Simulation summary

crystal, space group, case, theory, remark, substitution energy [eV]
rock-salt PbSe, Fm-3m, "Sb_Pb, 1 in 16", DFT (PBE), doubtful, 1.25
ordered YTa0.5Nb0.5O4, C2, "Br_O (site 1 of 4), 1 in 16", SevenNet-0 (machine-learned potential), -, 4.74
C15b CaMgNi4, -, "In_Mg, 1 in 4", DFT (PBEsol), -, -0.17
MoTe2, -, "Sb substituting for Te in a sheet, 1 in 24", MACE-MPA-0 (machine-learned potential), -, 0.91
Nb2SSe3, P3m1, "As substituting for S, 1 in 4", optB88-vdW, doubtful: it includes the strain energy of another functional's geometry, 2.02
ordered Sn0.5Ge0.5O2, P-421m, "Bi_Sn, 1 in 4", LAK, doubtful: it includes the strain energy of another functional's geometry, 3.90
B20 RhSi, -, "Sb_Si, 1 in 16", DFT (LDA), doubtful: it includes the strain energy of another functional's geometry, 1.90
ordered Zr0.5Ti0.5H2, C2/m, "Hf_Zr, 1 in 4", MS2, doubtful: it includes the strain energy of another functional's geometry, 0.22